{"formula": "Li4BeCrN4", "sg": "I-4", "case": "no spin", "xc": "r²SCAN", "energy of formation [eV per atom]": -0.71}
{"formula": "lithium fluoride", "sg": "No. 36", "xc": "HSE06", "energy of formation [eV per atom]": -3.00, "lab value": "LiF (cubic, Fm-3m): formation enthalpy -612.1 kJ/mol (298 K)"}
{"formula": "Cr2S2Cl", "sg": "Pnma", "xc": "r²SCAN", "energy of formation [eV per atom]": -1.03}
{"formula": "KNaIn2Po4", "sg": "No. 124", "xc": "r2SCAN+rVV10", "energy of formation [eV per atom]": -0.63}